First-principles data

La3PSe2 (Immm, orthorhombic), (0 0 1) surface plane, film 6.4 angstroms in thickness by HSE06 (remark: doubtful) => work function 2.5 eV
CrNi5 (P-62m, hexagonal) by PBEsol (remark: without LO-TO splitting) => highest phonon wavenumber at q = 0 (without LO–TO splitting) 314 cm⁻¹
Mg3Y3IrPt2 (P-62m, hexagonal), (10-10) surface plane, film 6.3 angstroms in thickness by HSE06 (remark: doubtful: it includes the strain energy of another functional's geometry) => γ_surf 1.2 J/m^2
InAl4As3Sb2 (Cm), (010) surface, 8.4 Å film by BLYP+D3 (remark: doubtful: it includes the strain energy of another functional's geometry) => γ_surf 0.8 J/m^2